Calculated properties

* A15 trimolybdenum silicide [Pm-3n, No. 223]: TM density of states within about 0.2 eV of the Fermi level 0.492 states/eV per atom
* PtTe5 [Cmmm, No. 65]: hybrid DFT (HSE06) density of states within about 0.2 eV of the Fermi level 0.239 states/eV per atom